Simulation summary

HSE06 predicts that a cadmium atom occupying a silicon lattice site (CdSi) in 4H-silicon carbide (P63mc, no. 186) (4H polytype, charge +1, spin 3/2, on the hexagonal site of Si, about C3v symmetry, nucleus: Si with 4 C at 1.86 to 1.88 Å, 1.86 Å from the atom with the most spin, mean of 3 alike, the lower in isotropic coupling's size of 2 such) (remark: the isotropic part lacks core polarization) has an isotropic HFCC of ²⁹Si of 7.08 MHz and a ²⁹Si anisotropic hyperfine parameter b (with A∥ = a + 2b) of -0.24 MHz.
DD-PBE0 on HSE06 geometries gives a gold substitutional adjacent to an interstitial vanadium atom in diamond cubic silicon (charge +2, spin 1, about C2v symmetry, nucleus: Si with 4 Si at 2.34 to 2.35 Å, 4.8 Å from the atom with the most spin, mean of 2 alike) (remark: the isotropic part lacks core polarization) an isotropic HFCC of ²⁹Si of -11.9 MHz and a ²⁹Si anisotropic hyperfine parameter b (with A∥ = a + 2b) of -1.48 MHz.